Computed values

| Crystal | Symmetry | Functional | Result |
|---|---|---|---|
| Cs2Li2CoO4 | P-1 | r2SCAN+U | volumetric mass density 4.49 g/cm³; decomposition energy (negative if stable) 3 meV/atom |
| Ni6Al2C | Fm-3m | r2SCAN | volumetric mass density 7.32 g/cm³; decomposition energy (negative if stable) 20 meV/atom; cohesive energy E$_{c}$ 5.10 eV/atom; density of states at the Fermi level 0.77 per eV per atom |
| Ba1 N2 Ti1 | P21/c | r2SCAN+rVV10 | volumetric mass density 4.99 g/cm³; decomposition energy (negative if stable) 33 meV/atom; cohesive energy E$_{c}$ 5.75 eV/atom |
| Tb$_{6}$InSi$_{2}$ | Immm | r2SCAN | volumetric mass density 7.80 g/cm³; decomposition energy (negative if stable) -3 meV/atom; density of states at the Fermi level 0.60 per eV per atom |